At the PBEsol level, the (010) surface of TaWMo2 [Imm2] (9.0 Å film) shows a D(E) averaged from about 0.2 eV below to about 0.2 eV above E<sub>F</sub> of 0.688 states/eV per atom.